Calculated properties

Q: What does LDA give for WAs2 (C2/m) (ε_biax = -1.2% in the (100) plane)?
A: The density of states within about 0.2 eV of the Fermi energy is 0.388 states/eV per atom, the strain energy is 4.755 meV atom⁻¹ and the average in-plane stress (tensile positive) is -3.868 GPa.

Q: What does r2SCAN give for Sc4AlInSi4 (P4/m) (applied [110]–[001] shear of +6.75%)?
A: The density of states within about 0.2 eV of the Fermi energy is 0.347 states/eV per atom, the strain energy is 23.23 meV atom⁻¹ and the σ_shear is 6.112 GPa.

Task: estimate the PBEsol result for Hf2W2N3 (Imm2) (ε_biax = -3% in the (010) plane).
Answer: density of states within about 0.2 eV of the Fermi energy 0.425 states/eV per atom, strain energy 54.13 meV atom⁻¹ and average in-plane stress (tensile positive) -26.50 GPa

Task: estimate the LDA result for CV2 (P-3m1) (+2.4% uniaxial strain along [0001], other dimensions held).
Answer: density of states within about 0.2 eV of the Fermi energy 0.580 states/eV per atom and mean Fermi velocity ⟨vF⟩ 1.991 10⁵ m/s

Task: estimate the HSE06 result for HfTa2Se4 (C2/m).
Answer: density of states within about 0.2 eV of the Fermi energy 0.307 states/eV per atom

Task: estimate the r2SCAN result for MnCr5 (Cmmm) (with the lattice vectors of MoCr5).
Answer: density of states within about 0.2 eV of the Fermi energy 1.002 states/eV per atom

Q: What does PBEsol give for Cu2GeS3 (Imm2) (ε_biax = +1% in the (001) plane)?
A: The density of states within about 0.2 eV of the Fermi energy is 0.111 states/eV per atom, the strain energy is 0.963 meV atom⁻¹ and the average in-plane stress (tensile positive) is 0.910 GPa.

Q: What does r2SCAN give for ZrNb (Pmm2)?
A: The density of states within about 0.2 eV of the Fermi energy is 1.562 states/eV per atom.

Q: What does HSE06 give for MnSe (P-3m1) (remark: not the ground state)?
A: The density of states within about 0.2 eV of the Fermi energy is 0.384 states/eV per atom, the spin polarisation in the vicinity of the Fermi level is 7.02 % and the largest on-site spin moment is 4.242 μB.

Q: What does PBEsol+SOC give for Hf2VS6 (R-3) (ε_biax = -3% in the (0001) plane)?
A: The density of states within about 0.2 eV of the Fermi energy is 0.453 states/eV per atom, the largest on-site spin moment is 0.964 μB and the largest orbital moment magnitude on any atom is 0.010 μB.

Q: What does PBEsol give for MgPd3 (Pmmn)?
A: The density of states within about 0.2 eV of the Fermi energy is 0.767 states/eV per atom.

Task: estimate the r2SCAN result for Rh2Pd3 (R-3m) (under 6 GPa).
Answer: density of states within about 0.2 eV of the Fermi energy 1.625 states/eV per atom

Q: What does LDA give for WAg (Pm-3m) (at 3 GPa)?
A: The density of states within about 0.2 eV of the Fermi energy is 1.207 states/eV per atom and the mean Fermi velocity ⟨vF⟩ is 3.807 10⁵ m/s.

Q: What does LDA give for Sc4FeSeS2 (P2/m)?
A: The density of states within about 0.2 eV of the Fermi energy is 0.358 states/eV per atom.

Q: What does r2SCAN give for ThCuPO (P4/nmm)?
A: The density of states within about 0.2 eV of the Fermi energy is 0.035 states/eV per atom.

Q: What does optPBE-vdW give for MgLaPd (P-62m)?
A: The density of states within about 0.2 eV of the Fermi energy is 0.763 states/eV per atom.